According to LC-ωPBE-D3(BJ)/SMD//B3LYP-D4, rupture of the silicon–oxygen bond of the low-k organosilicate model compound Si(OSiH₃)₂(CH₃)-OSiH₃ by the combined action of HF and H₃O⁺ in an aqueous medium (associative reaction path, 1 M etchant as a preformed complex, 3 added explicit waters) (remark: this method missed its lab check) has a Gibbs energy of activation at 25 °C taken as the largest increase from the reactants or any preceding minimum of 89.2 kJ/mol and a log10 k (Eyring, per bond, k in s⁻¹, 25 °C, 1 M preassociated etchant) of -2.8.

According to r2SCAN+rVV10//rev-vdW-DF2, MoCl₄(ads) → MoCl₃(ads) + Cl(ads) on Mo(321) at an Al precoverage of 5.4 nm⁻² (slab area 1.11 × 10⁻¹⁴ cm² per cell) (remark: the same calculation in rev-vdW-DF2 missed its lab check on clean surfaces' barriers) has a transition-state energy relative to the gas-phase reactant of -4.42 eV and a ΔETS relative to the clean surface (gas-phase reference for both) of 1.73 eV.

According to G0W0@ωB97X-D3(BJ)//ωB97X-D3(BJ), gaseous TiF2(NH2) (name: amidodifluorotitanium) (remark: not checked against measurements) has an EB of occupied level 7 (numbered from the HOMO, degenerate levels grouped) of 15.6 eV, an EB of occupied level 8 (numbered from the HOMO, degenerate levels grouped) of 16.9 eV, an EB of occupied level 9 (numbered from the HOMO, degenerate levels grouped) of 26.5 eV and an EB of occupied level 10 (numbered from the HOMO, degenerate levels grouped) of 35.4 eV.

According to ωB97M-V//r2SCAN+rVV10 with a CCSD(T) cluster correction, the reaction O-V(NMe2)3* → O-V(NMe2)(NMeCH2)* + HNMe2 (hydrogen transfer between ligands; following O-H* + V(NMe2)4 → O-V(NMe2)3* + HNMe2; the grafted V is bonded to one O of the surface) on α-cristobalite SiO2(101) with 4.9 single silanols per nm² (1.63 nm² cell) (remark: not checked against measurements; the reference surface isn't in its lowest form) has an Ea from the start of the path of 1.80 eV, a barrier for the back reaction of the adsorbed products of 1.21 eV and a ΔE‡_overall, largest rise from any state to a subsequent one, desorption step included of 1.80 eV.

According to hybrid DFT (HSE06), Bi on Si's site next to N on Si's site in diamond cubic Si (Fd-3m) (in its lowest form at each charge) has a defect relaxation volume for q = 0 of -9.0 Å^3, a biaxial strain coefficient of the formation energy, (001) plane, tensile strain positive, charge state q = 0 of 69 meV/%, a strain derivative of the defect formation energy for uniaxial stress along [110] (tensile strain positive), charge state 0, minimum over defect orientations of -43 meV/% and a rate of change of the formation energy with uniaxial-stress tensile strain along [110], q = 0, highest value over orientations of 107 meV/%.

According to LAK on r2SCAN geometries, a Ga atom (bonded to 5 O; to 4 O without the defect; 2.49 Å from the defect) at interstitial H (charge -1; as a hydroxyl; nearest metals In at 2.3 Å, Ga at 2.5 Å, Ga at 2.6 Å, Ga at 2.7 Å and Zn at 3.0 Å) in amorphous multicomponent oxide with In, Ga and Zn cations in a mole ratio of 2:3:1 (remark: such values missed their lab check; a learned potential made the glass; metals trap two of the electrons, and in HSE06 such forms are almost never as stable as charge +1; includes a lasting rearrangement of the glass) has a ⁷¹Ga quadrupolar coupling constant C_Q of -8.2 MHz.

According to harmonic transition-state theory on rev-vdW-DF2, the reaction RuCp2* → Ru(cyclo[CCHCHCHCH])(Cp)* + H* on Ru(10-15) precovered with 1.8 (Cp) per nm² (slab area 1.69 × 10⁻¹⁴ cm² per cell) (remark: this method missed its lab check on clean surfaces' barriers; an adsorbate's ring lies on the surface, and has nearly left its metal; may be too fast, as any rise to the separated fragments isn't counted) has a decadic logarithm of the forward rate coefficient in s⁻¹ at 200 °C of 10.4, a decadic logarithm of the forward rate coefficient in s⁻¹ at 300 °C of 10.9 and a decadic logarithm of the forward rate coefficient in s⁻¹ at 400 °C of 11.3.

At the DFT (r2SCAN) level, an In atom (bonded to 6 O and 1 H; to 6 O without the defect; 2.08 Å from the defect) at interstitial H (charge -1; as H on metal; nearest metals In at 1.9 Å, In at 2.1 Å, Zn at 2.7 Å, Zn at 2.9 Å and In at 3.1 Å) in amorphous multicomponent oxide with In, Ga and Zn cations in a mole ratio of 5:1:6 (remark: such values missed their lab check, which had only other elements; a learned potential made the glass; usually not the lowest form at this charge) shows a ¹¹⁵In quadrupolar coupling constant C_Q of 265 MHz and an electric field gradient asymmetry parameter of 0.54.

At the PBEsol ΔSCF on r2SCAN+rVV10 geometries level, an F atom (bonded to B) of intact adsorbed BF3 on (0001) surface of β-Si₃N₄ with OH and NH coverages of 6.0 and 6.0 nm⁻² (areal coverage of 0.67 per square nanometer) (remark: its lab check passed, but had no case like this; the surface is metastable, as it has a lower form; a bond of the surface opens) shows a F 1s binding energy (referenced to the vacuum level of the adsorbate-free surface, calibrated to one measured line) of 690.78 eV.

According to PBEsol on HSE06 geometries, the Sr-vacancy pair (Sr(Zr)–Vac(O)) in monoclinic ZrO₂ (charge +1, spin 1/2, on the O site with 3 Zr at a mean 2.09 Å, about C1 symmetry, nucleus: O with 3 Zr at 2.17 to 2.34 Å and 1 O at 2.24 Å, with the most spin) (remark: this charge is never the stable one) has a ¹⁷O isotropic hyperfine coupling constant of -24.0 MHz, an anisotropic ¹⁷O hyperfine coupling constant b (A∥ = a + 2b) of -82.6 MHz, a nuclear quadrupole coupling constant of ¹⁷O of -8.93 MHz and an atomic spin population (Voronoi partitioning) of 0.551 electrons.

According to RPBE, zinc cluster containing 4 atoms, supported on titanium(0001) (unreacted with the surface) (remark: the same calculation in r2SCAN+rVV10 missed its lab check; a larger cell may hold a lower, longer shape; the slab's magnetism may be an artefact) has an energy of the heaped or upright form relative to the flat-lying form of 0.87 eV.

At the HISS level, interstitial O near the SiO₂/Si(110) interface (0.5 Å into the Si from interface 2, bonded to 2 Si at charge 0) (remark: one site in one model; shallow levels aren't counted) shows a charge state stable for all Fermi levels in the Si band gap of 0.00 e.

According to hybrid DFT (HSE06), the Al-Ca pair (Al(Ga)–Ca(Ga)) in hexagonal GaN (charge +1, spin 1, about C1 symmetry, nucleus: Ga with 4 N at 1.92 to 1.96 Å, 4.05 Å from the atom with the most spin) (remark: the isotropic part lacks core polarization) has an A_iso(⁶⁹Ga) of -51.1 MHz and a ⁶⁹Ga anisotropic hyperfine parameter b (A∥ = a + 2b) of 0.94 MHz.

According to ωB97M-V/SMD//B3LYP-D4, the fourth first-order saddle point for rupture of the In-O bond of the InCl₂(H₂O)-OIn(OH)₂(H₂O) cluster (a model of In₂O₃) by HF₂⁻ in aqueous solution (3 further explicit waters, etchant at 1 mol/L, a path on which the metal first binds the new group; at this point: In-O breaks and H transfer) has a bond order (Wiberg) of the In–O linkage to the departing fragment of 0.15, an intrinsic atomic orbital partial charge on the central indium atom of 1.36 e and an IAO charge on the leaving O of -0.67 e.

According to DFT (r2SCAN), Rh interstitial in a-TiSi₂O₆ (q = 0, cell-to-cell mean) (remark: a learned potential made the glass) has a Bader charge of Rh at the highest-energy point of the migration path of 0.35 e, a transition-state total magnetic moment for migration of 1 μ_B, a distance between Rh and the closest neighboring atom in the activated state of migration of 2.03 Å and a host strain energy at the saddle point of the hop of 1.09 eV.

At the PBEsol ΔSCF on r2SCAN+rVV10 geometries level, an N atom (bonded to 2 C and Ta, and to Ta of the surface; N-C 1.47 Å, N-Ta 2.49 Å, N-surface Ta 2.23 Å) of intact adsorbed Ta(NMe2)5 on bare cubic TaN(100), distorted (coverage 0.65 per nm²) (remark: its lab check passed, but had no case like this; the thin slab distorts; the surface is metastable, as it has a lower form; partly dissociated, with a bond stretched by over 18%; the slab is probably too thin, so it may be 0.4 eV off) shows a N 1s binding energy (referenced to the Fermi level, calibrated to one measured line) of 398.92 eV and a N 1s chemical shift referenced to the substrate's own N 1s line of 0.29 eV.

At the HSE06+D3(BJ)//r2SCAN+rVV10 level, a single Fe adatom on bare InP(110) (remark: the same calculation in r2SCAN+rVV10 missed its lab check on metal adatoms; the adatom is metastable, as it's lower once it enters or rearranges the surface; it lies within the top layers, so is no ordinary adatom; D3's coefficients switch near this geometry; functionals disagree on its spin) shows an Ead, free-atom reference (negative for exothermic adsorption) of -2.009 eV.

According to HISS, an N dangling bond (backed by three Ga) with added H near the interface of Si3N4 on GaN(1-100) (0.8 Å into the GaN from interface 1) (remark: one site in one model; shallow levels aren't counted; a lower structure may be missing) has a q (E_VBM ≤ EF ≤ E_CBM, GaN) of 0.00 e.

At the HISS level, an O vacancy occupied by a single H atom in amorphous In-Ga-Sn-O (In:Ga:Sn = 4:1:1) (remark: a learned potential made the glass; not checked against measurements) shows a standard deviation over sites of the reaction energy per H for filling the vacancy from H₂ gas, charge state 0 empty and +1 filled, Fermi level at the CBM of 0.50 eV and a standard deviation over sites of the reaction energy per H for filling the vacancy from H₂ gas, charge state +2 empty and +1 filled, Fermi level at the CBM of 0.51 eV.

According to HSE06 (partly with r2SCAN force constants) + T-matrix and Boltzmann transport, a Co atom occupying a Si lattice site (Co(Si)) in zinc blende GeSi (No. 216) (ordered cell, charge-neutral, 1 unpaired e⁻, nd = 1e20 cm⁻³, at 300 K, within the RTA) (remark: the same calculation in r2SCAN missed its lab check; leaves out scattering by the defect's spin or reorientation; rough, as its electronic state depends on the k-points; the real, disordered material conducts heat much less well) has a frequency at which the cumulative κL reaches 50% of its total of 1.5 THz and a phonon mean free path at 50% cumulative thermal conductivity of 150 nm.

According to DD-r2SCAN, C on O's site next to Sn on Hf's site in monoclinic HfO2 (P21/c) (on the O site with 3 Hf neighbours at a mean 2.08 Å, net spin 1 μB at charge +3 and 0 μB at charge +2) (remark: it has rearranged away from the named sites; one charge is never the lowest (negative U); such barriers missed their lab check, and real ones can be far lower) has a classical barrier for electron capture at charge state +3 (configuration-coordinate diagram) of 1.21 eV and a Marcus-theory energy barrier to electron capture, initial charge +3 of 1.24 eV.

According to r2SCAN+rVV10//rev-vdW-DF2, the reaction Hf(CpH)(NH2)CpCl* → Hf(CpH)(NH2)(Cp)* + Cl* on Hf/N-terminated HfN(100) (remark: the same calculation in rev-vdW-DF2 missed its lab check) has a transition-state energy relative to the adsorbed reactant of 0.33 eV.

At the HSE06 ΔSCF on r2SCAN+rVV10 geometries level, a C atom (bonded to 3 H and C; one of 2 alike) of intact adsorbed iPrOH on clean anatase TiO₂(101) surface (areal coverage of 0.86 per square nanometer) (remark: not checked against measurements) shows a C 1s BE shift relative to C bonded to 3 H and C in isolated gas-phase IPA, 2-atom average of -0.30 eV.

At the RPBE//rev-vdW-DF2 level, the reaction Al(N(CH₃)₂)2(EtCp)* → Al(N(CH₃)₂)(EtCp)* + N(CH₃)₂* on Al/Co-terminated CoAl(110) (remark: an adsorbate's ring lies on the surface, and has nearly left its metal) shows a transition-state energy relative to the adsorbed reactant of 1.22 eV.

At the ωB97X-D3(BJ) level, the MoH₄Cl···AlH₂Cl product complex formed by gas-phase ligand exchange between MoH₃Cl₂ and AlH₃ (total electron spin 1/2) shows a ΔS(298 K, 1 bar) relative to separated reactants of -143.0 J/(mol K), a length of the additional Mo-Al bond between the two reactants of 2.64 Å, a Mayer bond order (MBO) of the additional Mo–Al bond linking the reactants of 0.58, a length of the additional Mo-H bond between the two reactants of 1.79 Å, a Mayer bond order (MBO) of the additional Mo–H bond linking the reactants of 0.50 and a length of the additional H-Al bond between the two reactants of 1.78 Å.

At the HISS level, interstitial H near the interface of monoclinic ZrO2(001) on amorphous SiO2 (6.8 Å into the amorphous SiO2 from interface 2, bonded to 1 O at charge +1, bonded to 1 Si at charge -1) (remark: one site in one model; its depth differs with its charge; the same calculation in HSE06 missed its lab check) shows a CTL (+1/-1) relative to the m-ZrO₂ VBM of 5.00 eV.

At the DFT (r2SCAN) level, an O vacancy holding one H (charge +1) in non-crystalline In-Zn oxide of metal composition In:Zn = 1:2 (remark: not checked against measurements; a learned potential made the glass; with the core hole its sign may differ; some sites include a lasting rearrangement of the glass) shows an O 1s initial-state core-level shift, 1σ across 21 sites, per-site mean over O within 4 Å of the defect, relative to the same atoms without the defect of 0.09 eV.

According to r2SCAN with half a core hole, an O atom (of a hydroxyl; neighbours Ga at 2.00 Å (which has 6 O), In at 2.14 Å (6 O); H at 0.979 Å; 0.98 Å from the defect) at interstitial H (charge +1; as a hydroxyl; nearest metals Ga at 2.5 Å, In at 2.5 Å, Ga at 2.7 Å, In at 2.7 Å and Ga at 3.0 Å) in non-crystalline In-Ga oxide of metal composition In:Ga = 3:1 (broadened by 1 eV, energy scale aligned to the experimental peak of ZnO) (remark: not checked against measurements; a learned potential made the glass; includes a lasting rearrangement of the glass) has a X-ray absorption cross section at the single peak of the oxygen K edge of 1.94 Mb.

According to PBE0-D3(BJ)/SMD//B3LYP-D4, Al–O bond cleavage in the aluminum silicate cluster model Al(OH)₂(H₂O)–OSi(OH)₃ by HF with H₃O⁺ in aqueous solution (3 more waters included explicitly, 1 mol dm⁻³ etchant with its components already associated, metal first takes up the new ligand) (remark: this method missed its lab check; includes the metal's uptake of water; the metal may hold too few waters; forms with a further bridge, which can be much lower, were left out) has a Gibbs free energy of the reactant complex relative to the separated reactants at 25 °C of -54.1 kJ/mol and a G_rel of the 3rd TS (Al-O bond-breaking step, T = 25 °C, zero at isolated reactants) of -26.1 kJ/mol.

At the hybrid DFT (HSE06) level, a Li atom occupying a Ga lattice site (Li(Ga)) in 3C-GaP (charge -1, spin 1/2, about C3v symmetry, nucleus: P with 4 Ga at 2.36 to 2.38 Å, 3.75 Å from the atom with the most spin, mean of 3 alike) (remark: the isotropic part lacks core polarization) shows a ³¹P isotropic hyperfine interaction a_iso of 27.2 MHz and a ³¹P dipolar HFC A_dip (A∥ = A_iso + 2A_dip) of 21.4 MHz.

According to DD-RSH-CAM, a Sn atom occupying an As lattice site (Sn(As)) in cubic GaAs (remark: a charge may not be stable; this method missed its lab check on levels) has a zero-phonon line for electron capture in charge state 0 of 1.18 eV, a reorganization energy for electron capture by the q = 0 defect of 0.25 eV, a mean phonon energy of the q → q − 1 electron-capture transition with q = 0 of 27 meV, a lower bound on the Huang–Rhys factor S for electron capture in charge state 0 of 9.2, a classical NMP barrier (e⁻ capture, initial charge state 0) of 0.86 eV and an Eem (radiative e⁻ capture, initial charge 0) of 0.93 eV.

At the PBEsol on HSE06 geometries level, the Al-Li pair (Al(Ga)–Li(Ga)) in beta-Ga₂O₃ (charge -1, spin 1/2, on the Ga site with 4 O at a mean 1.84 Å and the Ga site with 6 O at a mean 2.00 Å, about C1 symmetry, nucleus: Ga with 6 O at 1.93 to 2.09 Å, 2.01 Å from the atom with the most spin) shows a CQ(⁶⁹Ga) of 10.9 MHz and an atomic spin population (Voronoi partitioning) of -0.005 electrons.